According to GGA-PBEsol, rock-salt titanium monocarbide (remark: doubtful) has an average vF of 5.636 10⁵ m/s.
According to LDA, SnCuO2 in P4mm has an average vF of 3.488 10⁵ m/s.
According to revTPSS, CdSnS2 in P4mm (at 2 GPa) has an average vF of 4.246 10⁵ m/s.
According to r²SCAN, Ag2InSn in Cmmm (+1% biaxial strain in the (010) plane) has an average vF of 11.81 10⁵ m/s, an elastic strain energy of 1.310 meV per atom and a ⟨σ∥⟩ (tension positive) of 0.999 GPa.
At the PBE+D4 level, ordered Hg0.75Zn0.25 in Pm-3m, No. 221 (remark: doubtful) shows an average vF of 11.76 10⁵ m/s.
According to LDA, zinc silicon phosphide in P4/mmm, No. 123 (remark: doubtful) has an average vF of 9.936 10⁵ m/s.
According to GGA-PBEsol, NiAg3 intermetallic in Pm-3m, No. 221 has an average vF of 4.942 10⁵ m/s.
At the GGA-PBE level, NiGaZn2 intermetallic in P4/mmm, No. 123 (under biaxial strain of +1% in the (001) plane) (remark: doubtful) shows an average vF of 6.937 10⁵ m/s and an elastic strain energy of 0.707 meV per atom.
According to GGA-PBEsol, MgRuP2 in R3m has an average vF of 3.468 10⁵ m/s.
According to GGA-PBE, RuAg2 intermetallic in Fm-3m, No. 225 (remark: doubtful) has an average vF of 2.447 10⁵ m/s.
At the GGA-PBE level, CdAu2Sn in F-43m (on the lattice of CdZn2Sn) shows an average vF of 11.48 10⁵ m/s.
At the GGA-PBE level, AuCuSnBi intermetallic in P3m1, No. 156 (remark: doubtful) shows an average vF of 7.936 10⁵ m/s.